DFT results

| formula | space group | theory | formation energy per atom [eV per atom] |
|---|---|---|---|
| BaLaSbSe | F-43m | r2SCAN | -1.89 |
| RbNbO2 | P6_3/mmc | HSE06 | -2.01 |